Calculated properties

Crystal, Symmetry, Theory, Net moment [μB per atom]
GaCdSbTe, "R3m, no. 160", HSE06, 0.00